Compound & Case & Theory & Remark & Result \\
\hline
clean (0001) surface of ruthenium & reaction C6H15O3Si* + H2 → Si(nPr)(OMe)3 + H* at a full inhibitor layer of trimethoxy(propyl)silane (bound by Si(nPr)(OMe)3 → SiC6H15O3* + ½ H2; 1.9 per nm²), 10 Pa gas pressure, 1.57 nm² cell & transition-state theory on r2SCAN+rVV10 & this method missed its lab check on layers' densities and losses; a barrierless path may exist; a higher saddle may lie on the way; the reference surface relaxed to a lower form & log10 of the reverse rate constant in s⁻¹ (250 °C) 10.1; log10 of the reaction probability per collision (250 °C) -0.9 \\
clean TiN (100) facet & reaction [C4H9S]* + ZrCl4 → Cl* + [C4H9S]ZrCl3* at a full inhibitor layer of butanethiol (bound by BuSH → C4H9S* + ½ H2; 5.6 per nm²), less one molecule per cell,, 10 Pa gas pressure, 1.78 nm² cell & transition-state theory on r2SCAN+rVV10 & not checked against measurements; from a constrained structure, not a true saddle; in the adsorbed product the ligand only bridges to the surface; other bonds change too; the reference layer relaxed to a lower form; with estimated vibrations & log10 of the reverse rate constant in s⁻¹ (250 °C) -5.3 \\
clean (110) surface of tungsten & reaction HfCp(NMe2)3 → C11H22HfN3* + H* (by C-H scission; HfCp(NMe2)3 = (cyclopentadienyl)tris(dimethylamido)hafnium) at a full inhibitor layer of benzaldehyde (bound by benzaldehyde → C7H5O* + ½ H2; 2.0 per nm²), 10 Pa gas pressure, 1.48 nm² cell & transition-state theory on r2SCAN+rVV10 & not checked against measurements; a product has no bond to the surface, and might desorb; an unconfirmed saddle; with estimated vibrations & log10 of the reverse rate constant in s⁻¹ (250 °C) 6.9 \\
clean (111) surface of copper & reaction [C4H9O3P]H* + Hf(OtBu)4 → [C4H9O3P]Hf(OtBu)3* + tBuOH (Hf(OtBu)4 = tetrakis(tert-butoxo)hafnium) at a full inhibitor layer of butylphosphonic acid (bound by BuPO3H2 → PC4H10O3* + ½ H2; 5.4 per nm²), less one molecule per cell,, 10 Pa gas pressure, 1.48 nm² cell & transition-state theory on optB88-vdW//r2SCAN+rVV10 & not checked against measurements; a chelated product may be lower; a higher saddle may lie on the way; a product has no bond to the surface, and might desorb; an unconfirmed saddle; the reference layer relaxed to a lower form; with estimated vibrations & log10 of the reverse rate constant in s⁻¹ (250 °C) -0.3 \\